Calculations on a thin film exposing the (001) face of CrAl12 (~8 Å thick, outermost Al replaced by Zn) with HSEsol (remark: doubtful) yield a spin polarization P close to the Fermi level of 6.28 %.

With mBEEF, we obtain for a Mg4ZrAg5(110) slab (space group P4/mmm, #123) (4.5 Å thin film) a WF of 3.8 eV.

With DFT-r2SCAN, we obtain for a Zr2BTe(11-20) slab (space group P63/mmc, #194) (5.4 Å thin film) a density of electronic states g(E) within roughly 0.2 eV on either side of the Fermi level of 0.514 states/eV per atom.

Calculations on Te at the P position in Sr2Pd4PSb3 (space group P-4m2, #115) (1 out of 4) with DFT-HSE06 yield a substitution energy of -0.6 eV.

With DFT-HSE06, we obtain for a CdHg2Zn2Se5(11-20) slab (space group R3m, #160) (4.2 Å thin film) a mean distance to the closest neighbouring atom of 2.484 Å, a slab thickness between the outermost nuclei of 2.732 Å and a shortest interatomic distance d_min of 2.383 Å.

With HISS, we obtain for the (100) surface of PdGeBi (space group C2/m) (8.8 Å film) a computed bandgap energy of 0.0 eV.

Calculations on Cd4HgSe5 (space group R3m, #160) with DFT-r2SCAN yield an average volume per atom of 29 Å³ per atom.

Calculations on Ti4Hf2Ir4Co2Al3Ga (space group Fmm2, #42) with PET-OMat-S (machine-learned potential) (remark: doubtful: it relaxed to a cell whose proportions differ from the given one's by over 8%) yield an average volume per atom of 15 Å³ per atom.

With PBEsol+DMFT, we obtain for TiWSi (space group Pnma, #62) a long-time d-shell moment in the paramagnet (maximum over sites) of 0.106 μB and a maximum equal-time d-shell moment of 1.599 μB.

Calculations on a SnGeSeTe(010) slab (space group Cc, #9) (8.4 Å thin film) with DFT-r2SCAN yield a computed minimum direct energy gap of 0.795 eV.

Calculations on AgSbS3 (space group C2/m, #12) with PET-OMat-S (machine-learned potential) yield an average volume per atom of 25 Å³ per atom.

Calculations on a neutral Ni vacancy in Y3Ni2Zn (space group P4/mmm, #123) (relative to the pure elements, supercell of 24 atoms) with DFT-PBEsol yield a formation enthalpy of 1.1 eV.